Compound & Symmetry & Case & Functional & Result \\
\hline
B2Al4P5As & P3m1 & +0.75% biaxial strain in the (0001) plane & AM05 & energy relative to the unstrained cell 1.140 meV/atom; mean in-plane stress, positive in tension 1.366 GPa \\
alpha-germanium telluride & R3m & +1% biaxial strain parallel to (0001), zero out-of-plane strain & r²SCAN & energy relative to the unstrained cell 1.907 meV/atom; mean in-plane stress, positive in tension 1.074 GPa \\
AgSnGaF$_6$ & P312 & -3% biaxial strain parallel to (11$\bar{2}$0), zero out-of-plane strain & SevenNet-0 (machine-learned potential) & energy relative to the unstrained cell 10.35 meV/atom; mean in-plane stress, positive in tension -3.643 GPa \\
In$_4$Sb$_3$Bi & P$\bar{4}$3m & +4.5% biaxial strain parallel to (001), zero out-of-plane strain & PBEsol & energy relative to the unstrained cell 35.61 meV/atom; mean in-plane stress, positive in tension 3.258 GPa \\
MgZnS2 & P3m1 & -1.2% biaxial strain in the (0001) plane & r²SCAN & energy relative to the unstrained cell 2.617 meV/atom; mean in-plane stress, positive in tension -1.589 GPa \\
rhombohedral vanadium(III) oxide & - & (10$\bar{1}$0) biaxial strain, ε = -1.2% & PET-OMat-S (machine-learned potential) & energy relative to the unstrained cell 2.637 meV/atom; mean in-plane stress, positive in tension -3.284 GPa \\
CsSrH2F & P4/mmm & +2% biaxial strain in the (001) plane & OFR2 & energy relative to the unstrained cell 1.886 meV/atom; mean in-plane stress, positive in tension 0.975 GPa \\
TaAsO$_5$ & P4/nmm & uniaxial strain ε = -1.2% along [110] & optPBE-vdW & energy relative to the unstrained cell 0.924 meV/atom; uniaxial stress, positive in tension -1.707 GPa \\
D022 TaNi$_3$ & I4/mmm & +2.4% biaxial strain parallel to (100), zero out-of-plane strain & EAM (force field) & energy relative to the unstrained cell 17.89 meV/atom; mean in-plane stress, positive in tension 9.303 GPa \\
Al2CO & P-4m2 & +2% biaxial strain in the (001) plane, other dimensions held & TM & energy relative to the unstrained cell 10.90 meV/atom; mean in-plane stress, positive in tension 7.740 GPa \\
BiSbSeTe2 & P2/m & +0.75% uniaxial strain along [010] & PET-OMAD-S+D3(BJ) (machine-learned potential) & energy relative to the unstrained cell 0.185 meV/atom; uniaxial stress, positive in tension 0.272 GPa \\
B20 RuGe & P2$_1$3 & uniaxial strain ε = -2% along [001] & PBEsol & energy relative to the unstrained cell 2.983 meV/atom; uniaxial stress, positive in tension -3.473 GPa \\
Cs4TlCl5 & I4 & +1.2% uniaxial strain along [100] & PBEsol & energy relative to the unstrained cell 0.367 meV/atom; uniaxial stress, positive in tension 0.250 GPa \\
Al2PAs & Pmc21 & +0.5% uniaxial strain along [100] & r²SCAN & energy relative to the unstrained cell 0.218 meV/atom; uniaxial stress, positive in tension 0.639 GPa \\
sphalerite-type cadmium selenide & - & uniaxial strain ε = +3% along [110] & SevenNet-l3i5 (machine-learned potential) & energy relative to the unstrained cell 3.200 meV/atom; uniaxial stress, positive in tension 1.154 GPa \\
NiPtAg$_2$O$_4$ & P2/m & uniaxial strain ε = -3% along [010] & PBEsol & energy relative to the unstrained cell 7.380 meV/atom; uniaxial stress, positive in tension -6.315 GPa \\